CoNdGe in P4/nmm, no. 129 by r2SCAN meta-GGA → plasma energy ħω_p 1.87 eV, root-mean-square Fermi velocity 2.79 ×10⁵ m/s, ρ_0 × λ 44.1 ×10⁻¹⁶ Ω m², minimum plasma frequency 1.25 eV, plasma frequency along the direction where it is highest 2.11 eV, ρ × λ (best axis) 35.4 ×10⁻¹⁶ Ω m²
Ca2Zn3Ga in Fmmm by r2SCAN meta-GGA → spectral width of the indefinite-permittivity range 0.00 eV, mean imaginary dielectric constant ε₂ due to interband transitions at wavelengths of 800 to 2500 nm 32
In₃Ag₂CuMg₃ in P-62m, no. 189 by r2SCAN meta-GGA → lightness (L*) 90, a* coordinate in CIELAB color space -1, b* -2, chroma (C*_ab) 3
Zn2VN3 in Cmc21 by r2SCAN meta-GGA → electron effective mass along [001] 0.69 m_e, electron effective mass along [100] 0.91 m_e, conduction-band effective mass along b 1.1 m_e